## InGaZnO4 in the amorphous phase, hydroxyl's H at interstitial H (charge -1; with two electrons trapped on metals)
HSE06 on r²SCAN geometries results
remark: such values missed their lab check, which had only other elements; a learned potential made the glass; some sites may ionize in a larger cell; some sites aren't minima in HSE06; most sites include a lasting rearrangement of the glass; most sites are probably less stable than at charge +1
²H nuclear quadrupole coupling constant C_Q for H on O coordinated to 1 Ga and 1 Zn (mean absolute value, 7 sites): 0.216 MHz
²H nuclear quadrupole coupling constant C_Q for H on O coordinated to 1 Ga and 2 Zn (mean absolute value, 3 sites): 0.259 MHz
²H nuclear quadrupole coupling constant C_Q for H on O coordinated to 2 In and 1 Zn (mean absolute value, 5 sites): 0.247 MHz
²H nuclear quadrupole coupling constant C_Q for H on O coordinated to 1 In and 1 Ga (mean absolute value, 11 sites): 0.241 MHz
size of the quadrupole coupling C_Q of ²H (mean over the 5 sites where its O is bonded to 1 In, 1 Ga and 1 Zn): 0.229 MHz
²H nuclear quadrupole coupling constant C_Q for H on O coordinated to 1 In and 1 Zn (mean absolute value, 3 sites): 0.250 MHz